Computed values

crystal, space group, system, theory, result, expt.
Si(111) terminated with 2/3 Br and 1/3 CN under −1% strain, -, -, VASP (PBE), grafting energy -0.403 eV per site; ionisation potential 6.41 eV; electron affinity 5.93 eV, -
ZnO (zinc oxide), P6_3mc, -, r2SCAN, energy of formation -1.63 eV/atom, "ZnO (hexagonal, P63mc): formation enthalpy = -350.5 kJ/mol, or -1.816 eV/atom (298 K)"
LuCo2B2C, I4/mmm, -, r2SCAN, net moment 0.00 μB/atom, -
La2Mg3Al, P4332, -, r2SCAN, net moment 0.00 μB/atom, -
"TiN/HfO2 (2.1 nm)/SiO2 (0.7 nm) gate stack with 1 Al and 2 Zr in the cap plane, 3 vacancies in the oxygen plane and 4 vacancies in the contact plane", -, -, PBEsol interface line-up with HSE06 oxide band edges, effective work function 4.51 eV, -
La2Ni8In2H, C2/m, non-spin-polarized, r2SCAN, density 8.40 g/cm³; cohesive energy 4.28 eV/atom; states at Fermi level 0.62 per eV per atom, -
Tl2ZrB6O12, R-3, -, r²SCAN+rVV10, density 4.88 g/cm³; cohesive energy 6.49 eV/atom, -
"phosphorus-doped ZnTe with a dopant concentration of 10^18.2 cm⁻³, annealed at 250 °C after growth at 250 °C, an anion share of 0.23 and a hydrogen partial pressure of 10^−1 bar", -, -, our DFT code (r²SCAN), log10 of the holes per cm³ 18.05; supersaturation -0.153 eV, -
SiO2 with ATO topology at 390 K and 4 bar, -, "binary Xe/Kr, y_Xe = 20%", VASP (PBE-TS), selectivity 9.72, -
Ir2GeTe, P3m1, -, r2SCAN, energy of formation 0.20 eV/atom, -
ThCr2Si2-type BaCo2As2, I4/mmm, "(103) surface, non-spin-polarized", r2SCAN, work function 3.48 eV, -
TiGeSi2O8, P-4m2, -, r²SCAN+rVV10, energy of formation -2.58 eV/atom, -